{"formula": "Nb6HgTe8", "sg": "#147", "xc": "r²SCAN+rVV10", "spectral width of the hyperbolic region [eV]": 0.00, "metric chroma (C*)": 6, "CIE 1976 lightness (L*)": 72, "color coordinate a*": 4, "yellowness (b*)": 4, "lowest principal plasma energy [eV]": 0.52}
{"formula": "AuCdCuSiSe4", "sg": "#82", "xc": "HSE", "computed smallest direct band-gap energy E_g,dir [eV]": 0.99}